Simulation summary

Sn2SeS (Pmc2_1, no. 26) by AMSET without the carriers' screening of phonons (r²SCAN's bands fitted to HSE06's, with spin-orbit coupling) => μp from AMSET at 600 K and 10¹⁹ holes/cm³ 41 cm²/Vs
BeCu2GeTe4 (I-4, no. 82) by AMSET without the carriers' screening of phonons (r²SCAN's bands fitted to HSE06's, with spin-orbit coupling) => μp from AMSET at 600 K and 10¹⁹ holes/cm³ 148 cm²/Vs
CdI2-type silicon disulfide by AMSET without the carriers' screening of phonons (r²SCAN's bands fitted to HSE06's, with spin-orbit coupling) => μp from AMSET at 600 K and 10¹⁹ holes/cm³ 12 cm²/Vs